Crystal; Symmetry; Functional; Result
Rb3MoN3; C2/m; r2SCAN meta-GGA; formation energy per atom -0.44 eV/atom
KZr2Te6; Immm; r²SCAN+rVV10, for the best-conducting or the mean polarisation; "interband onset energy (interband ε₂ = 1, best-conducting or average polarisation) 0.41 eV; lowest plasmon energy for the electric field along the most conductive direction or averaged over directions 15.18 eV"